Na3VBr6 in C2, #5 was studied in HSE06, where its maximum site-projected spin moment equals 1.939 μB.
Within N12, Ba2FeNbO6 in Fm-3m, #225 (remark: not the ground state) is found to have a maximum site-projected spin moment of 3.865 μB.
Within HSE06, the SrLaCoH6(110) surface in F-43m, #216 (film thickness 10.3 Å) is found to have a maximum site-projected spin moment of 1.442 μB.
Within HSE06, the Mn2CoZn(110) surface in F-43m, #216 (film thickness 4.0 Å) is found to have a maximum site-projected spin moment of 4.258 μB.
KFeCr2O8 in C2/m, #12 was studied in r2SCAN+rVV10 (remark: not the ground state), where its maximum site-projected spin moment equals 3.987 μB.
Within r2SCAN, Mo3VSeTe7 in P3m1, #156 is found to have a maximum site-projected spin moment of 1.202 μB.
Within PBEsol, NiO in R-3m, #166 is found to have a maximum site-projected spin moment of 1.307 μB. Experiment gives it an ordered moment of 1.8 μB (NaCl type, rhombohedrally distorted, for Ni).
Within r2SCAN, Rb2Cu2Mn2Te3S in C2, #5 (remark: not the ground state) is found to have a maximum site-projected spin moment of 4.298 μB and a ΔH_mix relative to RbCuMnTe2 (I-4m2) and RbCuMnS2 (I-4m2) of 16.09 meV per atom.
Within HSE06, the CaMnOS(100) surface in Cmc21, #36 (film thickness 7.5 Å) (remark: not the ground state) is found to have a maximum site-projected spin moment of 4.208 μB.
Within LDA, the Cs2RbFeF6(110) surface in Fm-3m, #225 (film thickness 9.7 Å) is found to have a maximum site-projected spin moment of 4.280 μB.
the elpasolite Rb2NaCrF6(110) surface (film thickness 5.9 Å) was studied in HSE06, where its maximum site-projected spin moment equals 2.537 μB.
Within r2SCAN, Hg2NiTeO6 in R-3, #148 (remark: not the ground state) is found to have a maximum site-projected spin moment of 1.706 μB.
Within PBEsol, the RbMnVBr6(11-20) surface in P312, #149 (film thickness 6.7 Å) is found to have a maximum site-projected spin moment of 4.295 μB.
Within PBEsol+SOC, the (001) face of ferropseudobrookite (FeTi2O5) (film thickness 5.0 Å) is found to have a maximum site-projected spin moment of 3.554 μB and a largest orbital moment magnitude on any atom of 0.092 μB.
A film, in (001) orientation, of PaCl4 (roughly 8 Å in thickness, outermost Cl sites occupied by I) was studied in SCAN+rVV10, where its maximum site-projected spin moment equals 1.202 μB.
Within PBEsol, MnHgC4N4Se4 in P1, #1 (remark: doubtful: it relaxed to a cell whose proportions differ from the given one's by over 8%) is found to have a maximum site-projected spin moment of 3.852 μB.